Calculated properties

Calculations on monoclinic In5PAs2Sb2 (space group Cm) with MACE-MPA-0 (machine-learned potential) yield a VRH shear modulus G of 19.05 GPa and an E_VRH of 50.39 GPa.
With GGA-PBEsol, we obtain for tetragonal ordered Sn0.2Si0.3Ge0.5 (space group I-4m2) a VRH shear modulus G of 43.21 GPa, an E_VRH of 106.9 GPa, a C11 of 132.6 GPa, a C12 of 24.27 GPa, a C13 of 46.26 GPa and a C33 of 112.1 GPa.
Calculations on tetragonal ordered Sc0.6In0.4N (space group I4/mmm) with PET-OMat-S (machine-learned potential) yield a VRH shear modulus G of 115.5 GPa, an E_VRH of 285.6 GPa, a C11 of 362.8 GPa, a C12 of 64.42 GPa, a C13 of 121.5 GPa and a C33 of 281.8 GPa.
Calculations on SnSi4C5 (space group I-4m2) with PET-MAD-S 1.6 (machine-learned potential) yield a VRH shear modulus G of 151.7 GPa, an E_VRH of 361.1 GPa, a C11 of 440.7 GPa, a C12 of 22.39 GPa, a C13 of 122.4 GPa and a C33 of 332.7 GPa.
With GGA-PBE, we obtain for Sc2InN3 (space group Immm) a VRH shear modulus G of 117.6 GPa, an E_VRH of 290.9 GPa, a polycrystalline Poisson's ratio ν (Hill average) of 0.237, a polycrystalline longitudinal sound velocity of 7.758 km/s and an aggregate shear-wave velocity V_S of 4.556 km/s.
Calculations on In8P3As5 (space group Amm2) with PET-OMat-S (machine-learned potential) yield a VRH shear modulus G of 27.84 GPa, an E_VRH of 70.79 GPa, a polycrystalline Poisson's ratio ν (Hill average) of 0.271, an estimated Vickers hardness (empirical correlation) of 4.204 GPa, a polycrystalline longitudinal sound velocity of 4.186 km/s and an aggregate shear-wave velocity V_S of 2.345 km/s.
Calculations on rhombohedral HfNiSi4 (space group R-3m) with PET-OMat-S (machine-learned potential) yield a VRH shear modulus G of 64.39 GPa, an E_VRH of 166.2 GPa, a C11 of 203.2 GPa, a C12 of 106.4 GPa, a C13 of 71.06 GPa and a C33 of 292.8 GPa.
With PET-OMat-S (machine-learned potential), we obtain for Cd2BeS2Se (space group P3m1) a VRH shear modulus G of 15.84 GPa, an E_VRH of 43.35 GPa, a C11 of 65.45 GPa, a C12 of 46.47 GPa, a C13 of 39.66 GPa and a C33 of 124.2 GPa.